cubic Al$_6$Tl$_4$Na$_4$Si$_6$O$_{24}$BrF [P23, no. 195] (elements: Na and Tl) was studied in DFT (r2SCAN), where its energy cost of the most favourable interchange of one sodium atom and one thallium atom equals -0.47 eV.